F on O's site in amorphous InGaZnO4 (cooled at 270 K/ps), Fermi level at the conduction band minimum, against ½F2 and ½O2 / HSE06 (relaxed in HSE06) (remark: a learned potential made the glass; not checked against measurements; some of its traps are shallow in r2SCAN, and may ionise in a larger cell) / site-to-site variation (standard deviation) of ΔH_f for the defect with charge -1: 0.44 eV